DFT results

FeGeMnO₄ (No. 62) by r²SCAN+U+rVV10 -> largest atomic moment 4.20 μB, magnetisation 0.00 T, lead of parallel spins over the best other order -22 meV per magnetic atom
CoMgMo (No. 7) by r2SCAN (remark: the magnetic order is undecided) -> largest atomic moment 1.94 μB, magnetisation 0.43 T, size of the spin polarisation at Fermi level 29 %, lead of parallel spins over the best other order -1 meV per magnetic atom
IrLi₂Se₅Te (No. 2) by HSE06 -> largest atomic moment 0.11 μB, magnetisation 0.00 T
S₆Sn₂V₃ (No. 148) by r2SCAN -> largest atomic moment 2.30 μB, magnetisation 0.00 T, lead of parallel spins over the best other order -109 meV per magnetic atom
Mn4CoGe (P42/mmc) by r2SCAN -> largest atomic moment 3.61 μB, magnetisation 0.00 T, size of the spin polarisation at Fermi level 0.00 %, lead of parallel spins over the best other order -139 meV per magnetic atom
Zn5Cr2N7 (Cc) by r2SCAN -> largest atomic moment 0.66 μB, magnetisation 0.07 T, size of the spin polarisation at Fermi level 100 %, lead of parallel spins over the best other order 9 meV per magnetic atom
GaIn₂MnO₆ (No. 187) by r²SCAN+U (remark: the magnetic order is undecided) -> largest atomic moment 3.23 μB, magnetisation 0.00 T
K4Fe3BO8 (Cc) by r²SCAN+U -> largest atomic moment 3.68 μB, magnetisation 0.00 T, lead of parallel spins over the best other order -160 meV per magnetic atom